rev-vdW-DF2 gives subsurface interstitial F under the Si-terminated C54-TiSi2(111) surface (axes a < b < c, the most weakly bound atom of an adsorbed layer of 4.4 F atoms/nm² (3 per cell), with the others left on the surface, most stable site 2.15 to 4.3 Å deep) (remark: this method missed its lab check on pure metals; the clean surface is partly reconstructed; reference state: metastable, as a structure with another adatom moved lies lower) an energy with respect to surface-adsorbed F of 2.80 eV.
RPBE on rescaled rev-vdW-DF2 geometries gives F at a subsurface interstitial site of the Al/Rh-terminated RhAl(110) surface (F in its lowest-energy position at 2.15–4.3 Å depth, 1.3 atoms nm⁻²) (remark: the same calculation in rev-vdW-DF2 missed its lab check on pure metals; reference state: has an imaginary mode, so a lower structure may lie near) an energy with respect to surface-adsorbed F of 4.73 eV.